{"compound": "CmCoH4", "space_group": "Cmcm", "method": "r2SCAN meta-GGA", "calculated smallest direct band-gap energy Eg,dir [eV]": 0.69}
{"compound": "Ge3Na2P3", "space_group": "C2/m, No. 12", "method": "r2SCAN meta-GGA", "elastic stiffness C46 [GPa]": 8.6}